{"formula": "melt-quenched amorphous As0.3Te0.26Ge0.24Se0.2", "xc": "r2SCAN with HSE06's shift", "remark": "a learned potential made the glass; this method failed a lab check: Tauc gap, between like materials", "theoretical optical gap E_opt from Tauc extrapolation [eV]": 0.824}
{"formula": "melt-quenched amorphous Zn0.46Sn0.23Si0.17W0.14O1.68", "xc": "r2SCAN with HSE06's shift", "remark": "a learned potential made the glass", "theoretical optical gap E_opt from Tauc extrapolation [eV]": 3.58, "n(633 nm)": 1.922}
{"formula": "melt-quenched amorphous Hf0.57Si0.23W0.2O2.2", "xc": "r2SCAN with HSE06's shift", "remark": "a learned potential made the glass", "theoretical optical gap E_opt from Tauc extrapolation [eV]": 4.35, "n(633 nm)": 1.875}
{"formula": "melt-quenched amorphous Ti0.67Zr0.2Ta0.13O2.06", "xc": "r2SCAN with HSE06's shift", "remark": "a learned potential made the glass", "theoretical optical gap E_opt from Tauc extrapolation [eV]": 4.17, "n(633 nm)": 2.326}